{"compound": "CO2", "space_group": "Pa-3", "method": "SCAN+rVV10", "remark": "doubtful", "hole mass (harmonic mean over directions) [m_e]": 3.919}
{"compound": "RbCsAg2Te2", "space_group": "P-3m1", "method": "r²SCAN", "electron effective mass [electron masses]": 0.11}
{"compound": "MnFe5Co2", "space_group": "I4/mmm", "method": "PET-OMat-S (machine-learned potential)", "elastic constant C44 [GPa]": 108.9, "Poisson's ratio (Hill average)": 0.290, "longitudinal speed of sound in a polycrystal [km/s]": 6.016, "transverse speed of sound in a polycrystal [km/s]": 3.272, "elastic Debye temperature [K]": 483.2}
{"compound": "GaNi2W", "space_group": "P4/mmm", "method": "r²SCAN", "volume [Å³ per atom]": 12.5}
{"compound": "AsGeLa4Te2", "space_group": "P2/m", "method": "MACE-MPA-0 (machine-learned potential)", "formation energy [eV per atom]": -1.50}
{"compound": "Fe3Hf4Pt", "space_group": "P4/mmm", "method": "r²SCAN", "volume [Å³ per atom]": 15.9}
{"compound": "As7In8Sb", "space_group": "P-4m2", "method": "HSE", "volume [Å³ per atom]": 29.2}
{"compound": "TaSi2", "space_group": "C2/m", "system": "-1% uniaxial strain along [001]", "method": "r²SCAN", "lattice constant a [Å]": 9.388, "lattice constant b [Å]": 2.808, "lattice constant c [Å]": 8.132, "density [g/cm³]": 8.106, "mean distance to the nearest neighbour [Å]": 2.580, "shortest distance from Si to its first shell of neighbours [Å]": 2.517, "expt.": "unstrained TaSi2 (hexagonal, P6222): density = 9.14 g/cm³ (theoretical density)"}